amorphous SiO2 with 4.1 OH/nm², reaction O-H* + Ru(tmm)(CO)3 → O-Ru(CO)3(tmm·H)* (Ru(tmm)(CO)3 = tricarbonyl(trimethylenemethane)ruthenium) at a full inhibitor layer of (tert-butyl)(dimethylamino)dimethylsilane (bound by SiMe2(tBu)(NMe2) + H* → SiC6H15* + C2H7N; 2.1 per nm²), less one molecule per cell,, 1.45 nm² cell, gas at 10 Pa
functional: transition-state theory on r2SCAN+rVV10
remark: not checked against measurements; from a constrained structure, not a true saddle; one patch of a glass that a learned potential made; the product can fall back, so it assumes a further step that takes 1 s; the slab has a lower form; with estimated vibrations
log10 of the net turnover frequency in s⁻¹ at 150 °C, neglecting competing reactions: -10.0
log10 of the net turnover frequency in s⁻¹ at 250 °C, neglecting competing reactions: -10.8
log10 of the net turnover frequency in s⁻¹ at 350 °C, neglecting competing reactions: -11.4

clean Ru(0001), reaction Hf(NMe2)4 → Hf(NMe2)3* + NMe2* (Hf(NMe2)4 = tetrakis(dimethylamido)hafnium) at a full inhibitor layer of ethanethiol (bound by EtSH → C2H5S* + ½ H2; 6.3 per nm²), 1.57 nm² cell, gas at 10 Pa
functional: transition-state theory on r2SCAN+rVV10
remark: not checked against measurements; a structure isn't fully relaxed; from a constrained structure, not a true saddle; the final products' energy is unknown; with estimated vibrations
log10 of the net turnover frequency in s⁻¹ at 150 °C, neglecting competing reactions: -54.9
log10 of the net turnover frequency in s⁻¹ at 250 °C, neglecting competing reactions: -45.7
log10 of the net turnover frequency in s⁻¹ at 350 °C, neglecting competing reactions: -39.4

bare W(110), reaction HfCp(NMe2)3 → C11H22HfN3* + H* (by C-H scission; HfCp(NMe2)3 = (cyclopentadienyl)tris(dimethylamido)hafnium) at a full inhibitor layer of thiophene (bound by thiophene → C4H4S*; 2.7 per nm²), 1.48 nm² cell, gas at 10 Pa
functional: transition-state theory on r2SCAN+rVV10
remark: not checked against measurements; a product has no bond to the surface, and might desorb; assumes that the H is carried off; with estimated vibrations
log10 of the net turnover frequency in s⁻¹ at 150 °C, neglecting competing reactions: -7.8
log10 of the net turnover frequency in s⁻¹ at 250 °C, neglecting competing reactions: -7.6
log10 of the net turnover frequency in s⁻¹ at 350 °C, neglecting competing reactions: -7.5

amorphous Si3N4 surface with 4.3 NH2 nm⁻² and 4.3 NH nm⁻², reaction SiH2I2 → SiH2I* + I*, 1.16 nm² cell, gas at 10 Pa
functional: transition-state theory on ωB97M-V//r2SCAN+rVV10
remark: r2SCAN+rVV10 missed its lab check on sticking probabilities; its edge-sharing tetrahedra may be unusually reactive; one patch of a glass that a learned potential made; the adsorbed molecule has a nearly broken bond; the product can fall back, so it assumes a further step that takes 1 s; the slab has a lower form; with estimated vibrations
log10 of the net turnover frequency in s⁻¹ at 150 °C, neglecting competing reactions: -3.4
log10 of the net turnover frequency in s⁻¹ at 250 °C, neglecting competing reactions: -5.7
log10 of the net turnover frequency in s⁻¹ at 350 °C, neglecting competing reactions: -7.2
log10 of the net turnover frequency in s⁻¹ at 450 °C, neglecting competing reactions: -8.3

amorphous Al2O3 with 7.2 OH/nm², reaction O-H* + AlMe2(OiPr) → O-AlMe2* + iPrOH (AlMe2(OiPr) = isopropoxodimethylaluminium) at a full inhibitor layer of acetic acid (bound by AcOH + OH* → C2H3O2* + H2O; 5.4 per nm²), 1.11 nm² cell, gas at 10 Pa
functional: transition-state theory on ωB97M-V//r2SCAN+rVV10
remark: not checked against measurements; one patch of a glass that a learned potential made; the reference layer relaxed to a lower form; the slab has a lower form; with estimated vibrations
log10 of the net turnover frequency in s⁻¹ at 150 °C, neglecting competing reactions: -14.4
log10 of the net turnover frequency in s⁻¹ at 250 °C, neglecting competing reactions: -12.7
log10 of the net turnover frequency in s⁻¹ at 350 °C, neglecting competing reactions: -11.5